Compound	Space group	System	Theory	Remark	Binding energy of interstitial O to the vacancy (positive if they attract, without zero-point energy) [eV]	Binding energy of interstitial O to the vacancy (positive if they attract, with zero-point energy) [eV]
tantalum hemicarbide	P-3m1, #164	O at a vacancy trap on the Ta sublattice, O next to 5 Ta and 1 C, host C displaced off the lattice sites	DFT (r2SCAN)	not checked against measurements	1.43	1.47